{"compound": "Ge (Fd-3m) with Tl on 1.56% of the Ge sites (6.8×10²⁰ cm⁻³)", "system": "periodic array of neutral dopants, at the undoped r2SCAN lattice, no spin-orbit coupling, conduction band edge taken at L", "method": "HSE06 on r2SCAN geometries", "remark": "not checked against measurements", "dopant scattering potential for holes (rms matrix element times cell volume, between states 0.55 Å⁻¹ apart and 0.38 eV from the band edge) [eV Å³]": 120}
{"compound": "Si (Fd-3m) with Al on 3.12% of the Si sites (1.5×10²¹ cm⁻³)", "system": "periodic array of neutral dopants, at the undoped r2SCAN lattice, no spin-orbit coupling", "method": "HSE06 on r2SCAN geometries", "remark": "not checked against measurements", "dopant scattering potential for holes (rms matrix element times cell volume, between states 0.82 Å⁻¹ apart and 0.32 eV from the band edge) [eV Å³]": 100}
{"compound": "germanium (space group Fd-3m) substitutionally doped with boron to 3.4×10²⁰ atoms/cm³ (0.781 atomic percent)", "system": "neutral dopants in a periodic supercell, undoped r2SCAN lattice parameters, without SOC, CBM taken at L", "method": "LAK on r2SCAN geometries", "remark": "not checked against measurements", "dopant scattering potential for holes (rms matrix element times cell volume, between states 0.48 Å⁻¹ apart and 0.28 eV from the band edge) [eV Å³]": 16}
{"compound": "niobium-doped 2H-MoTe2 (P63/mmc) at a doping level of 4.1×10²⁰ atoms/cm³ (3.12% Mo-site substitution)", "system": "non-SOC calculation, bulk layered phase, ordered array of charge-neutral dopants, undoped lattice constants from r2SCAN+rVV10", "method": "r2SCAN on r2SCAN+rVV10 geometries", "remark": "not checked against measurements", "dopant scattering potential for holes (rms matrix element times cell volume, between states 0.89 Å⁻¹ apart and 0.13 eV from the band edge) [eV Å³]": 35}